{"compound": "tetragonal Co1 Ir1 Nb2 Si2", "space_group": "#115", "system": "2 + 2 superlattice", "method": "HSE06", "volume per atom [Å3/atom]": 15.7}
{"compound": "orthorhombic La1 O1 Te1", "space_group": "#64", "method": "r²SCAN", "volume per atom [Å3/atom]": 23.7}
{"compound": "HfZrCuAgSn4", "space_group": "Pmm2", "system": "1 + 1 superlattice", "method": "r²SCAN", "average distance between Ag and its 12 nearest neighbours [Å]": 2.973}
{"compound": "monoclinic Cd1 Mg1 Se1 Te1", "space_group": "#8", "system": "4 + 4 superlattice", "method": "r²SCAN", "DOS near E_F (about ±0.4 eV) [states/eV per atom]": 0.080}